* Ra2GdAg5S6 (C2/m, no. 12): r2SCAN meta-GGA formation energy per atom -1.20 eV atom⁻¹
* Cr2IrAl2B2 (Cmmm, no. 65): r2SCAN meta-GGA resistivity–mean free path product along the worst axis 64.8 ×10⁻¹⁶ Ω m², transport spin polarization -49 %
* Rb(N2)(N3) (Pmmn, no. 59): r²SCAN+rVV10 distance between nearest nitrogen atoms 1.10 angstrom, d_NN(Rb–N) 2.96 angstrom
* La2Pd2Au (P4/mbm, no. 127): r2SCAN meta-GGA calculated band-gap energy 0.00 eV